Calculated properties

At the CCSD(T) with measured sublimation enthalpies level, the reaction Mo(CH2CHCH2)Cp(CO)2(g) + 3 CH3OH(g) → Mo(s) + 8/3 CH3CHCH2(g) + 3 HCHO(g) + 2 CO(g) shows a reaction enthalpy at 298 K of 2.49 eV.
At the ωB97M(2) with measured sublimation enthalpies level, the reaction Ru(acac)2(CO)2(g) + 19/2 O2(g) → Ru(s) + 6 CO2(g) + 6 CO(g) + 7 H2O(g) (acac: acetylacetonate) (remark: the same calculation in ωB97M-V missed its lab check) shows a reaction enthalpy at 298 K of -36.34 eV.
According to CCSD(T) with measured sublimation enthalpies, the reaction Ir(EtCp)(chd)(g) + 3/16 chd(g) → Ir(s) + cyclo[C(CHCH3)CHCHCHCH](g) + C6H6(g) + 9/8 CH4(g) (chd: 1,3-cyclohexadiene) has a reaction enthalpy at 298 K of -0.14 eV.
According to ωB97M-V with measured sublimation enthalpies and rev-vdW-DF2's formation energy of the solid, the reaction MoF5(g) + 13/2 SiH3Cl(g) → MoSi2(s) + 5/4 SiF4(g) + 13/4 SiCl2(g) + 39/4 H2(g) (remark: this method missed its lab check) has a reaction enthalpy at 298 K of -4.58 eV.